With r²SCAN+rVV10, with independent particles, we obtain for tetragonal ZrSnTe (zirconium tin telluride) (#129) (gap: HSE06, wavelength: 450, period: 100, width: 30, height: 150) an index of refraction of the film at 450 nm of 3.86 and an imaginary part of the film's refractive index at 450 nm of 2.41. With r²SCAN, with independent particles, we obtain for Sr3Ni2O5 (Immm) (gap: HSE06, wavelength: 450, period: 181, width: 54, height: 272) an index of refraction of the film at 450 nm of 2.05 and an imaginary part of the film's refractive index at 450 nm of 0.45.